Computed values

SiH2N(CH3)2* on Si-terminated PtSi(011) (setting with b < a < c); rev-vdW-DF2; nearest-neighbour N_ads–Si_surf distance 1.91 Å; nearest-neighbour Si_ads–Pt_surf distance 2.38 Å; shortest bond between an Si atom of the adsorbate and an Si atom of the surface 2.84 Å; longest carbon-nitrogen bond length in the adsorbate 1.50 Å; r(N–Si) within the adsorbate 1.93 Å; longest silicon-hydrogen bond length in the adsorbate 1.50 Å
SiOCH(CH2N(CH3)2)(CH3) adsorbed on Ni/Si-terminated NiSi(010) (axes b < a < c); rev-vdW-DF2; nearest-neighbour N_ads–Si_surf distance 2.18 Å; nearest-neighbour Si_ads–Ni_surf distance 2.24 Å; shortest bond between an Si atom of the adsorbate and an Si atom of the surface 2.39 Å; internal C-C bond length of the adsorbate 1.53 Å; longest carbon-nitrogen bond length in the adsorbate 1.51 Å; r(C–O) within the adsorbate 1.43 Å
SiF2N(CH3)2* on Co/Si-terminated CoSi(100); rev-vdW-DF2; nearest-neighbour N_ads–Si_surf distance 1.98 Å; nearest-neighbour Si_ads–Co_surf distance 2.16 Å; shortest bond between an Si atom of the adsorbate and an Si atom of the surface 2.76 Å; r(C–N) within the adsorbate 1.49 Å; r(N–Si) within the adsorbate 1.90 Å; r(Si–F) within the adsorbate 1.62 Å
HNMe2 adsorbed on bare CoSi2(111), ending in a Si-Co-Si trilayer, non-dissociative adsorption, θ = 0.91 nm⁻²; rev-vdW-DF2; shortest interfacial N-Si bond, adsorbate N to substrate Si 2.01 Å
atomic N adsorbed on α-cristobalite SiO2(101) with 4.9 F per nm², coverage 0.61 per nm²; r2SCAN+rVV10 (remark: at best metastable, as a reacted form is lower in r2SCAN+rVV10; a bond of the surface opens); shortest interfacial N-Si bond, adsorbate N to substrate Si 1.75 Å; shortest interfacial N-O bond, adsorbate N to substrate O 1.40 Å
atomic N adsorbed on bare Si(100), with buckled dimers (p(2×2)), coverage 0.85 per nm²; r2SCAN+rVV10; shortest interfacial N-Si bond, adsorbate N to substrate Si 1.63 Å
Ti(N(CH3)2)3Cp adsorbed on Si-terminated C49-TiSi2(021) (axes a < c < b); rev-vdW-DF2; nearest-neighbour N_ads–Si_surf distance 2.01 Å; longest titanium-nitrogen bond length in the adsorbate 2.23 Å; longest carbon-nitrogen bond length in the adsorbate 1.49 Å; longest titanium-carbon bond length in the adsorbate 2.40 Å; longest C-C bond length in the adsorbate 1.42 Å
SiBr2N(CH3)2 adsorbed on Si-terminated tetragonal WSi2(112); rev-vdW-DF2; nearest-neighbour N_ads–Si_surf distance 1.94 Å; nearest-neighbour Si_ads–W_surf distance 2.50 Å; shortest bond between an Si atom of the adsorbate and an Si atom of the surface 2.64 Å; r(C–N) within the adsorbate 1.49 Å; r(N–Si) within the adsorbate 1.93 Å; longest silicon-bromine bond length in the adsorbate 2.33 Å
SiBr2N(CH3)2 on Si-terminated NbSi2(10-12); rev-vdW-DF2 (remark: some starts fell apart, so it may be short-lived); nearest-neighbour N_ads–Si_surf distance 1.94 Å; nearest-neighbour Si_ads–Nb_surf distance 2.61 Å; shortest bond between an Si atom of the adsorbate and an Si atom of the surface 2.67 Å; r(C–N) within the adsorbate 1.49 Å; r(N–Si) within the adsorbate 1.95 Å; longest silicon-bromine bond length in the adsorbate 2.29 Å
SiN(CH3)2 on Si-terminated Mo3Si(110); rev-vdW-DF2; nearest-neighbour N_ads–Si_surf distance 1.94 Å; shortest bond between an Si atom of the adsorbate and an Si atom of the surface 2.41 Å; nearest-neighbour Si_ads–Mo_surf distance 2.53 Å; longest carbon-nitrogen bond length in the adsorbate 1.48 Å; r(N–Si) within the adsorbate 2.00 Å
SiClN(C(CH3)(NCH3))(CH3) adsorbed on Ru/Si-terminated CsCl-type RuSi(110); rev-vdW-DF2; nearest-neighbour N_ads–Si_surf distance 1.90 Å; nearest-neighbour Si_ads–Ru_surf distance 2.34 Å; shortest bond between an Si atom of the adsorbate and an Si atom of the surface 2.78 Å; longest carbon-nitrogen bond length in the adsorbate 1.47 Å; internal C-C bond length of the adsorbate 1.50 Å; r(N–Si) within the adsorbate 1.85 Å
CH3NH on Si-terminated tetragonal MoSi2(112); rev-vdW-DF2; nearest-neighbour N_ads–Si_surf distance 1.72 Å; r(C–H) within the adsorbate 1.10 Å; r(C–N) within the adsorbate 1.46 Å; r(N–H) within the adsorbate 1.02 Å
atomic N adsorbed on Si0.5Ge0.5(100)-(2×1), with one Cl on each dimer atom, coverage of 0.82 nm⁻²; r2SCAN+rVV10 (remark: one random arrangement of the alloy; a bond of the surface opens); shortest interfacial N-Si bond, adsorbate N to substrate Si 1.75 Å
NH3 on Si-terminated NiSi2(111); rev-vdW-DF2; nearest-neighbour N_ads–Si_surf distance 1.99 Å; r(N–H) within the adsorbate 1.03 Å